First-principles data

When AgInGeSe4 (I-4) is calculated with r²SCAN, the ε_inf is 7.64, the frequency of the lowest Γ-point optical mode is 46 cm-1 and the ω_max(Γ) with LO–TO splitting is 285 cm-1.
We ran r²SCAN on BaTaNbO6 (Pc) and found that its ε_inf is 4.68, its frequency of the lowest Γ-point optical mode is 54 cm-1, its ω_max(Γ) with LO–TO splitting is 845 cm-1 and its mean wavenumber of the polar vibrational modes is 136 cm-1.
When KNaB2O4 (R-3) is calculated with r²SCAN, the ε_inf is 2.34, the lowest optical phonon frequency is 44 cm-1 and the ω_max(Γ) with LO–TO splitting is 1560 cm-1.
We ran r²SCAN on AcOBr (P4/nmm) and found that its ε_inf is 4.12.
We ran r²SCAN on CaIn2Te4 (I422) and found that its ε_inf is 9.11.
We ran r²SCAN on K2PdSeS (C2/m) and found that its ε_inf is 5.62.
When fergusonite YNbO4 (C2/c) is calculated with r²SCAN, the ε_inf is 4.47, the frequency of the lowest Γ-point optical mode is 131 cm-1, the ω_max(Γ) with LO–TO splitting is 845 cm-1 and the mean wavenumber of the polar vibrational modes is 194 cm-1.
We ran r²SCAN on Be2TiO4 (P2_12_12) and found that its ε_inf is 4.51, its frequency of the lowest Γ-point optical mode is 175 cm-1 and its ω_max(Γ) with LO–TO splitting is 1061 cm-1.
We ran r²SCAN on La2Te2S (Cmc2_1) and found that its ε_inf is 7.85.
We ran r²SCAN on rhombohedral boron nitride and found that its ε_inf is 3.85. Experiment gives BN (cubic) an electronic permittivity of 4.5 (polycrystal, 298 K, hot-pressed compact of crystallites, infrared reflectivity oscillator analysis).
We ran r²SCAN on Sr4Ga3Al3O12Te (P-43n) and found that its ε_inf is 2.99, its frequency of the lowest Γ-point optical mode is 32 cm-1, its ω_max(Γ) with LO–TO splitting is 926 cm-1 and its mean wavenumber of the polar vibrational modes is 71 cm-1.
We ran r²SCAN on PbHfSe3 (Pnma) and found that its ε_inf is 9.18.
We ran r²SCAN on CaFe2O4-type BaLa2O4 and found that its ε_inf is 4.22, its frequency of the lowest Γ-point optical mode is 44 cm-1, its ω_max(Γ) with LO–TO splitting is 549 cm-1 and its mean wavenumber of the polar vibrational modes is 113 cm-1.
We ran r²SCAN on BiAsTe2Se (R3m) and found that its ε_inf is 29.66.
When RbNaMo3O10 (Pnma) is calculated with r²SCAN, the ε_inf is 3.52, the frequency of the lowest Γ-point optical mode is -26 cm-1 and the ω_max(Γ) with LO–TO splitting is 1009 cm-1.
We ran r²SCAN on LiAl(CN2)2 (Pnnm) and found that its ε_inf is 3.49.
We ran r²SCAN on K4Sr2Sb2O (I4/mmm) and found that its ε_inf is 6.02, its frequency of the lowest Γ-point optical mode is 67 cm-1, its ω_max(Γ) with LO–TO splitting is 377 cm-1 and its mean wavenumber of the polar vibrational modes is 80 cm-1.
We ran r²SCAN on LiZrPdTl (F-43m) and found that its ε_inf is 21.22.
When LuAlF6 (P42/mcm) is calculated with r²SCAN, the ε_inf is 2.31, the frequency of the lowest Γ-point optical mode is 47 cm-1 and the ω_max(Γ) with LO–TO splitting is 728 cm-1.
We ran r²SCAN on alpha-hafnium tetrafluoride and found that its ε_inf is 2.61, its lowest optical phonon frequency is 62 cm-1, its ω_max(Γ) with LO–TO splitting is 648 cm-1, its largest principal refractive index is 1.62 and its max. principal BEC of Hf is 5.36 e.
We ran r²SCAN on NaIrS2 (Fd-3m) and found that its ε_inf is 8.83.
We ran r²SCAN on TaVO5 (Cmcm) and found that its ε_inf is 4.23, its frequency of the lowest Γ-point optical mode is 22 cm-1, its ω_max(Γ) with LO–TO splitting is 1071 cm-1 and its lowest polar phonon frequency is 22 cm-1.
When Li5ScCl8 (Cmmm) is calculated with r²SCAN, the ε_inf is 2.91, the lowest optical phonon frequency is 73 cm-1, the ω_max(Γ) with LO–TO splitting is 408 cm-1, the largest principal refractive index is 1.72 and the max. principal BEC of Sc is 3.48 e.
We ran r²SCAN on ZnMoO4 (P-1) and found that its ε_inf is 3.55, its frequency of the lowest Γ-point optical mode is 53 cm-1, its ω_max(Γ) with LO–TO splitting is 1004 cm-1, its mean wavenumber of the polar vibrational modes is 191 cm-1 and its ε_ionic is 5.0.